{"compound": "Zn2CdO3", "space_group": "Cc", "method": "DFT-HSE06", "formation energy [eV/atom]": -1.34}
{"compound": "Hf3SSe3Te2", "space_group": "Cm", "method": "PET-OMat-S (machine-learned potential)", "remark": "doubtful: it includes the strain energy of another functional's geometry", "formation energy [eV/atom]": -1.20}
{"compound": "Sc6Au5Ag", "space_group": "Cmmm", "method": "r2SCAN+SOC", "remark": "doubtful: it includes the strain energy of another functional's geometry", "formation energy [eV/atom]": -0.82}
{"compound": "ScSeCl", "space_group": "Pmmn", "method": "DFT-r2SCAN", "remark": "doubtful: it includes the strain energy of another functional's geometry", "formation energy [eV/atom]": -2.18}